DFT results

a-InGaZnO (In:Ga:Zn = 5:1:6), In atom (bonded to 4 O; 2.57 Å from the defect) at an O vacancy (charge +2; the missing O was bonded to 2 In and 2 Zn; nearest metals Zn at 2.2 Å, In at 2.2 Å, Zn at 2.6 Å, In at 2.6 Å and Ga at 3.3 Å) by r2SCAN meta-GGA (remark: such values missed their lab check, which had only other elements; a learned potential made the glass; the sign means little, as η is near 1) => quadrupole coupling C_Q of ¹¹⁵In 266 MHz, field-gradient asymmetry η 0.93
Ga-Zn-O in the amorphous phase (Ga:Zn at. ratio 1:5), O atom (neighbours Zn at 1.83 Å (which has 3 O), Zn at 1.89 Å (5 O), Zn at 1.94 Å (4 O); 3.22 Å from the defect) at an O vacancy (charge +2; the missing O was bonded to 4 Zn; nearest metals Zn at 2.3 Å, Zn at 2.7 Å, Zn at 2.8 Å, Zn at 3.4 Å and Zn at 3.7 Å), convolved with a 1 eV broadening function, energies calibrated on the observed peak of ZnO by LAK with a full core hole on r²SCAN geometries (remark: not checked against measurements; a learned potential made the glass) => peak cross-section of the O K-edge absorption (1st of 3 peaks) 0.86 Mb, peak cross-section of the O K-edge absorption (2nd of 3 peaks) 0.53 Mb, peak cross-section of the O K-edge absorption (3rd of 3 peaks) 0.41 Mb
Na-B co-doped wurtzite ZnO with 16.7% Na and 16.7% B on the cation sites, fully relaxed, single Zn32Na8B8O48 SQS, single domain by r2SCAN meta-GGA (remark: not checked against measurements) => piezoelectric constant e33 1.14 C/m², piezoelectric constant e31 -0.35 C/m², piezoelectric constant e15 -0.35 C/m², piezoelectric constant e31,f of a clamped film -0.90 C/m²
reaction Mo((CH3)3CN)2(N(CH3)2)2* → Mo((CH3)3CN)2(N(CH3)2)* + N(CH3)2* on Mo(110) precovered with 9.1 CO per nm², supercell area of 1.75 nm² by r²SCAN+rVV10//rev-vdW-DF2 (remark: the same calculation in rev-vdW-DF2 missed its lab check on clean surfaces' barriers; any barrier to entering the layer is left out) => energy of the transition state relative to the gas-phase reactant -1.42 eV
Ru(Me-amd)2(CO)2 adsorbed on Ru(0001) precovered with 5.7 NH per nm², 1.59 nm² cell, Me-amd: N,N'-dimethylacetamidinate by rev-vdW-DF2 (remark: this method missed its lab check on clean surfaces) => adsorption energy (negative if bound) -3.36 eV, change in adsorption energy from the clean surface (positive if weaker) 1.36 eV
a single Mn adatom on Rh(111) under 1.5% of biaxial tension by DFT (PBEsol) (remark: the same calculation in r2SCAN+rVV10 missed its lab check on metal adatoms) => adsorption energy from the free atom (negative if bound) -4.025 eV
Ni2Al3 [P-3m1], vacancy-mediated titanium diffusion, occupying the Ni lattice site, associated with a missing Ni atom by r2SCAN meta-GGA => Bader charge of Ti (at the transition state) 1.05 e, magnetic moment of Ti (at the transition state) 0 μB, relaxation volume (at the transition state) 10.1 Å³, shortest Ti-Ni distance (at the transition state) 2.55 Å, shortest Ti-Al distance (at the transition state) 2.56 Å
the reaction SiH4* → SiH3* + H* on Ni-terminated δ-Ni2Si(100) (axes b < a < c) precovered with 2.9 CH2CHCH2 per nm², 1.05 nm² cell by harmonic transition-state theory on optB88-vdW//rev-vdW-DF2 (remark: the same calculation in rev-vdW-DF2 missed its lab check on clean surfaces' barriers; the layer rearranges into a higher form than its reference, and a lower one may exist; no saddle was found on the path) => log10 of the backward rate constant in s⁻¹ (300 °C, per site at unit coverages) 12.1, log10 of the reaction probability per collision from the gas (300 °C, if the layer doesn't block it) 0.0